amorphous Zn-doped Ga2O3 (9 cation % Zn)
functional: r2SCAN with HSE06's shift
remark: a learned potential made the glass
refractive index at 633 nm: 1.907

amorphous ITZO (Sn:In:Zn = 53:35:12)
functional: r2SCAN with HSE06's shift
remark: a learned potential made the glass
refractive index at 633 nm: 2.111

amorphous ITZO (In:Sn:Zn = 48:26:26)
functional: r2SCAN with HSE06's shift
remark: a learned potential made the glass
refractive index at 633 nm: 2.115

amorphous Sn57Hf24Zn11Ga8 oxide
functional: r2SCAN with HSE06's shift
remark: a learned potential made the glass
refractive index at 633 nm: 2.037

amorphous IGO (Ga:In = 62:38)
functional: r2SCAN with HSE06's shift
remark: a learned potential made the glass
refractive index at 633 nm: 1.980

amorphous Mg-doped In2O3 (14 cation % Mg)
functional: r2SCAN with HSE06's shift
remark: a learned potential made the glass
refractive index at 633 nm: 2.113

amorphous In-Sn-Zn-Ga-O (cation ratio In:Sn:Zn:Ga = 59:18:18:5)
functional: r2SCAN with HSE06's shift
remark: a learned potential made the glass
refractive index at 633 nm: 2.137

amorphous Zn-Zr-In-O (cation ratio Zn:Zr:In = 69:19:12)
functional: r2SCAN with HSE06's shift
remark: a learned potential made the glass
refractive index at 633 nm: 2.076

amorphous IGTO (In:Sn:Ga = 73:14:13)
functional: r2SCAN with HSE06's shift
remark: a learned potential made the glass
refractive index at 633 nm: 2.107

amorphous Sn-In-Zn-Ga-O (cation ratio Sn:In:Zn:Ga = 54:17:17:12)
functional: r2SCAN with HSE06's shift
remark: a learned potential made the glass
refractive index at 633 nm: 2.081

amorphous Zn-Hf-In-O (cation ratio Zn:Hf:In = 73:19:8)
functional: r2SCAN with HSE06's shift
remark: a learned potential made the glass
refractive index at 633 nm: 2.035

amorphous Zn-Hf-Sn-O (cation ratio Zn:Hf:Sn = 75:14:11)
functional: r2SCAN with HSE06's shift
remark: a learned potential made the glass
refractive index at 633 nm: 2.054